Simulation summary

Q: What does DD-r2SCANH give for monoclinic AlGa₃In₂P₆ in Pm?
A: The computed widest band gap in the vicinity of the Fermi level is 2.189 eV and the computed E_LUMO − E_HOMO is 2.189 eV.

Task: estimate the r2SCAN+rVV10 result for a Cu atom occupying a Ta lattice site in wolframite indium tantalate (sublattice concentration 1/4).
Answer: computed widest band gap in the vicinity of the Fermi level 3.475 eV and computed E_LUMO − E_HOMO 0.311 eV